Simulation summary

Compound  System  Functional  Remark  Result
a-InGaZnO₄ (cooled at 270 K/ps) with interstitial O  at a site where it rests at charge 0 as a peroxide ion, with O bonded to Ga at 2.05 Å, and O bonded to Zn at 1.98 Å, In at 2.28 Å, In at 2.29 Å  DD-PBE0  a learned potential made the glass; not checked against measurements, and a related check on crystals missed; a single hole may be bound too weakly; one site in one model; includes a lasting rearrangement of the glass; a lower form of another sort isn't counted  effective correlation energy U -0.70 eV
O vacancy near the SiO₂/4H-SiC interface on the polar basal-plane faces  0.9 Å into a-SiO₂ from interface 1, SiO₂/4H-SiC(0001) (Si face), 2 Si neighbors  TASK  one site in one model; the same calculation in HSE06 missed its lab check  effective correlation energy U (charge +1) -0.73 eV